DFT results

With vdW-DF-cx, we obtain for GaVCGe in P3m1 a magnetic moment of 0.12 μ_B/atom. Calculations on W5Co in Cmmm (at p = 7.5 GPa) with DFT-r2SCAN yield a magnetic moment of 0.37 μ_B/atom.